Task: estimate the hybrid DFT (HSE06) result for the lithium indium lead oxide LiInPb₂O₆ in R3, #146.
Answer: calculated largest energy gap near the Fermi level 1.635 eV and calculated highest occupied to lowest unoccupied eigenvalue gap 1.635 eV